Simulation summary

Formula	System	Method	Remark	Isotropic ³⁵Cl hyperfine coupling a [MHz]	Axial ³⁵Cl hyperfine coupling b (A∥ = a + 2b) [MHz]
monoclinic ZrO2	nearest-neighbor Cl_O–Ca_Zr pair, charge 0, spin 1/2, on the O site with 3 Zr at a mean 2.09 Å, about C1 symmetry, nucleus: Cl with 3 O at 2.43 to 2.68 Å, 3 Zr at 2.48 to 2.87 Å and 1 Ca at 2.59 Å, part of the defect, 2.43 Å from the atom with the most spin	HSE06	this charge is never the stable one; the isotropic part lacks core polarization; in a test radical the isotropic part was over 25% off the all-electron value	56.7	26.8